Simulation summary

[HSE06+D3] orthorhombic GaSbI (Pnna): computed Eg = 1.54 eV
[HSE06] monoclinic NaGeTe₂ (P2/c): computed Eg = 1.51 eV
[HSE06] orthorhombic SnGe₂N₂ (Cmc2₁): computed Eg = 1.70 eV
[r2SCAN] cubic V₆GeAs (Pm3̄): computed Eg = 0.00 eV
[HSE06] orthorhombic KGa₂(N₃)N₂ (Cmc2₁): computed Eg = 3.20 eV
[HSE06] trigonal KCOF₃ (potassium trifluoromethoxide) (P3̄m1): computed Eg = 7.99 eV
[HSE06] orthorhombic ZrTeSe₂ (Pmn2₁): computed Eg = 0.79 eV
[HSE06] InSCl (Pbca): computed Eg = 3.56 eV